With optB88-vdW+SOC, we obtain for UCo2Ge2 (I4/mmm) a mean density of states in a window of roughly ±0.4 eV centred on EF of 1.954 states/eV per atom and a largest single-site spin moment (m_max) of 0.005 μ_B.

Calculations on an isolated sheet of CaTlBr3 with r²SCAN+D4 yield an electron affinity χ of 2.43 eV.

With DFT (LDA), we obtain for the (001) face of rock-salt AgCl (Fm-3m) (8.2 Å film) a valence band maximum below the vacuum level of 5.82 eV. Experimentally, AgCl (Fm-3m) has an ionisation energy of 6 eV (photoemission threshold).

With SCAN+rVV10, we obtain for Co_Al in K2H2AlOF5 (Cmcm) (1 in 4) a total magnetization of the cell of 3.999 μ_B and a largest single-site spin moment (m_max) of 3.243 μ_B.

Calculations on the (11-20) face of LiVSe2 (R3m) (10.1 Å film) with DFT (r2SCAN) yield a computed minimum vertical band gap of 0.533 eV.

Calculations on ordered Hg0.5Zn0.5Se (Cm) with DFT (r2SCAN) yield a formation energy per atom of -0.54 eV/atom.

Calculations on Au_Ag in Pd3AgZn (C2/m) (1 in 6) with DFT (r2SCAN) yield a mean density of states in a window of roughly ±0.4 eV centred on EF of 0.396 states/eV per atom.

With r²SCAN+D3(BJ), we obtain for an isolated sheet of ZrSnS4 (Cm) (2 layers) a cleavage energy of 0.31 J/m².

With hybrid DFT (HSE06), we obtain for the (10-11) face of Ta7Cr6 (R-3m) (4.2 Å film) a work function of 3.85 eV.

Calculations on a neutral Zn vacancy in SrZn2Al6 (P4/mmm) (36-atom cell) with DFT (r2SCAN) yield a mean density of states in a window of roughly ±0.4 eV centred on EF of 0.397 states/eV per atom.

Calculations on Ag4Cu (R-3m) with hybrid DFT (HSE06) yield a mean density of states in a window of roughly ±0.2 eV centred on EF of 0.233 states/eV per atom.

With DFT-PBEsol, we obtain for In8GaBi2 (Immm) a V/N of 26.8 A^3/atom.

With Hartree-Fock, we obtain for Sn_i (q = 0) in Sn3GeSi2 (I-4m2) (30-atom cell) a computed widest gap in the density of states around EF of 5.431 eV and a computed highest occupied to lowest unoccupied eigenvalue gap of 5.431 eV.

Calculations on Fe_Pt in NiAs-type PtSn (P6_3/mmc) (1 in 16) with DFT (r2SCAN) yield an energy of substitution of 1.55 eV.

Calculations on V_Ga (q = 0) in In2GaP3 (Pmm2) (24-atom cell, from the pure elements) with SCAN+rVV10 (remark: doubtful: it includes the strain energy of another functional's geometry) yield an E_form of 4.57 eV.

With r²SCAN+rVV10, we obtain for F_i (q = 0) in cubic CsVF3 (30-atom cell) (remark: doubtful) a total magnetization of the cell of 0.001 μ_B and a largest single-site spin moment (m_max) of 2.442 μ_B.

With DFT-PBEsol, we obtain for C_i (q = 0) in LaAg4Zn8 (C2/m) (26-atom cell, from the pure elements) an E_form of 1.59 eV.

Calculations on Mo_Al (6-fold site) in brownmillerite Ca2Al2O5 (1 in 8) with DFT (r2SCAN) (remark: doubtful: two programs disagree under PBEsol) yield a largest single-site spin moment (m_max) of 1.777 μ_B.

With DFT-PBEsol, we obtain for P_S (next to 1 Hf and 2 Zr) in a sheet of HfZrTaS6 (1 in 18) (remark: doubtful) a mean density of states in a window of roughly ±0.4 eV centred on EF of 0.295 states/eV per atom.

With MACE-MPA-0 (machine-learned potential), we obtain for V_O (q = 0) (next to 1 Ru) in LiBa3Ru2O9 (P-3m1) (30-atom cell, from the pure elements) an E_form of 2.22 eV.

Calculations on C substituting for N in Sc2AlN (P63/mmc) (12.5% C) with hybrid DFT (HSE06) yield a mean density of states in a window of roughly ±0.4 eV centred on EF of 0.406 states/eV per atom.

With r²SCAN+SOC, we obtain for ordered Zr2.5Ti0.5Zn2 (P4/mmm) a mean density of states in a window of roughly ±0.4 eV centred on EF of 0.751 states/eV per atom.

With rev-vdW-DF2, we obtain for the (110) surface of CaZn (Pm-3m) (10.2 Å film) a mean density of states in a window of roughly ±0.2 eV centred on EF of 0.854 states/eV per atom.

Calculations on the (010) face of RbSbF3Br (P-1) (6.8 Å film) with hybrid DFT (HSE06) yield a surface energy per unit area of 0.10 J/m².

Calculations on the (11-20) surface of Hf2ZrTiN4 (R-3m) (6.3 Å film) with rev-vdW-DF2 (remark: doubtful) yield a mean density of states in a window of roughly ±0.2 eV centred on EF of 0.542 states/eV per atom.

Calculations on S_N in Li2CeN2 (P-3m1) (1 in 12) with DD-r²SCANH yield a computed widest gap in the density of states around EF of 1.614 eV, a total magnetization of the cell of 1 μ_B and a largest single-site spin moment (m_max) of 0.334 μ_B.

With DFT-PBEsol, we obtain for V_Cu (q = 0) (4-fold site) in La2PdCu3Al4 (P-4m2) (40-atom cell, from the pure elements) an E_form of 0.80 eV.

Calculations on the (110) surface of MoRh2Zn (P4/mmm) (7.9 Å film) with HSEsol yield a mean density of states in a window of roughly ±0.2 eV centred on EF of 0.411 states/eV per atom.

With DFT-PBEsol, we obtain for Ag_Cu in Sc4IrCu2Al (R-3m) (1 in 8) a mean density of states in a window of roughly ±0.4 eV centred on EF of 0.625 states/eV per atom.

Calculations on Co7Cu2Ag (Amm2) with PET-OMat-S (machine-learned potential) yield a B0 of 160 GPa.

With optB88-vdW, we obtain for the (010) face of Co2AgCu2Al5 (Cm) (8.0 Å film) a work function of 4.50 eV.

Calculations on the (110) surface of Nb4Mo (I4/m) (15.4 Å film) with HSE12 yield a work function of 3.66 eV.